Computed values

DFT (r2SCAN) run on α-Ga2O3 (space group R-3c), (11-20) surface, 7.5 Å film finished: EA = 5.16 eV; vs measured: Ga2O3 (β): electron affinity = 4 eV (bulk)
SCAN+rVV10 run on KAuTe2 (100) (space group No. 127), 12.1 Å film finished: EA = 4.26 eV
r2SCAN+rVV10 run on CoPS (010) (space group No. 14), 5.3 Å film finished: EA = 4.87 eV
rev-vdW-DF2 run on PbSn2Se2Te (11-20) (space group No. 156), 6.5 Å film finished: EA = 4.19 eV